| Compound | Symmetry | Case | Functional | Remark | Result |
|---|---|---|---|---|---|
| hexagonal PtZnIn₂ | #194 | - | DFT (r2SCAN) | - | density of states within about 0.2 eV of the Fermi level 0.434 states/eV per atom |
| SiH3Br | Cmc21 | at 1 GPa | HSE06+D3 | - | lowest optical phonon at the zone centre (negative if imaginary) 45.07 cm⁻¹ |
| rhombohedral ZnCrF₆ | #148 | ε_[0001] = -1.2%, uniaxial | mBJ | - | largest spin moment on one atom 1.601 μB |
| tetragonal ZrTiPd₂Si₄ | #99 | - | HSE03 | - | density of states within about 0.2 eV of the Fermi level 0.439 states/eV per atom |
| tetragonal Hf₄ZnP | #97 | - | r2SCAN+D3(BJ) | - | computed band gap 0.00 eV |
| M'-LuTaO₄ | #13 | under biaxial strain of +2.4% in the (100) plane | DFT (r2SCAN) | - | longest distance from Ta to its first shell of neighbours 2.170 Å; strain normal to the (100) plane -1.305 % |
| rhombohedral MnCr₂SnO₆ | #146 | - | hybrid DFT (HSE06) | - | volume 10.6 Å³ per atom |
| trigonal Fe₂Ga₂S₅ | #164 | ε_[11-20] = -1.2%, uniaxial | hybrid DFT (HSE06) | not the ground state | computed band gap 1.61 eV |